{"compound": "excess chlorine atom in a-TiSi", "system": "in equilibrium with ideal Cl2(g), most favorable site 50% filled, mean across cells", "method": "r2SCAN meta-GGA", "remark": "not checked against measurements; a site's energy may be too low, if the glass itself settled; a most stable site has a host atom moved to another place, and a lower one may have been missed; a learned potential made the glass", "log10 of the gas pressure in bar (25 °C)": -6.9, "log10 of the gas pressure in bar (100 °C)": -3.6, "log10 of the gas pressure in bar (400 °C)": 2.0}
{"compound": "excess nitrogen atom in a-W64B20N16", "system": "in equilibrium with ideal N2(g), most favorable site 50% filled, mean across cells", "method": "r2SCAN meta-GGA", "remark": "not checked against measurements; a site's energy may be too low, if the glass itself settled; a most stable site has a host atom moved to another place, and a lower one may have been missed; a cell of the glass isn't fully settled; a learned potential made the glass", "log10 of the gas pressure in bar (25 °C)": -29.9, "log10 of the gas pressure in bar (100 °C)": -22.1, "log10 of the gas pressure in bar (400 °C)": -8.3}
{"compound": "excess hydrogen atom in a-Ru72B28", "system": "in equilibrium with ideal H2(g), most favorable site 50% filled, mean across cells", "method": "PBEsol on rescaled r2SCAN geometries", "remark": "the same calculation in r2SCAN missed its lab check on diffusion barriers; a learned potential made the glass", "log10 of the gas pressure in bar (25 °C)": -1.0, "log10 of the gas pressure in bar (100 °C)": 0.5, "log10 of the gas pressure in bar (400 °C)": 3.2}
{"compound": "excess oxygen atom in a-NbN", "system": "averaged over supercells, half-occupancy condition for the most stable site with an ideal triplet O2 gas", "method": "PBEsol on rescaled r2SCAN geometries", "remark": "not checked against measurements; a most stable site has a host atom moved to another place, and a lower one may have been missed; a cell of the glass isn't fully settled; a learned potential made the glass", "log10 of the gas pressure in bar (25 °C)": -124.3, "log10 of the gas pressure in bar (100 °C)": -97.5, "log10 of the gas pressure in bar (400 °C)": -50.0}